Formula, Case, Theory, Remark, Result
"otherwise H-covered Ge(001)-2×1, with its top layer of Si", "band of the antisymmetric stretch of H bonded to two Si (one mode per cell) at the reacting site after the step Cl* + H* → HCl(g) (with both atoms from the first of two neighbouring top atoms that aren't dimerised (SiH-Cl and SiH-H); each site atom also has an outer H), slab model with a cell area of 2.6 nm²", PBEsol, the product may have lower forms, harmonic wavenumber 1602 cm-1
amorphous SiO2 slab bearing 4.1 OH per square nanometer of surface, "band of the antisymmetric deformation of CH3 bonded to C (mixed with the scissor of CH2 bonded to C and N; 4 modes per cell) at the reacting site after the step O-H* + O-Hf(NEtMe)3* → (O)2Hf(NEtMe)2* + HNEtMe (earlier: Hf(NEtMe)4 binds at O-H and loses NEtMe as HNEtMe), slab model with a cell area of 1.5 nm²", PBEsol, "such values missed their lab check in r2SCAN+rVV10; one small patch, and a learned potential made the glass; the product may have lower forms", harmonic wavenumber (intensity-weighted mean) 1418 cm-1
silicon, "interstitial nitrogen neighboring interstitial nitrogen, charge 0, C2h symmetry, local vibrational mode: the highest of 8, shared by the defect's N and N", r2SCAN, -, "harmonic wavenumber 1079 cm-1; harmonic wavenumber (64-site cell, one k-point) 1081 cm-1; harmonic wavenumber (¹⁵N in place of ¹⁴N at both of the defect's N) 1046 cm-1"
"OH-covered monoclinic HfO2(-111) (2.3 terminal OH nm⁻², 2.3 bridging OH nm⁻²)", "band of the skeletal bend at C bonded to two C and N (mixed with the skeletal bend at CH bonded to two C; the 2nd highest in wavenumber of 4 such; one mode per cell) at the reacting site after the step OH* + aniline → NHPh* + H2O, slab model with a cell area of 1.3 nm²", r²SCAN+rVV10, such values missed their lab check in r2SCAN+rVV10; the product may have lower forms, harmonic wavenumber 558 cm-1